With rev-vdW-DF2, we obtain for boron nitride (P-6m2, No. 187) (+3% (0001) biaxial strain) a (0001) out-of-plane strain of 0.019 %.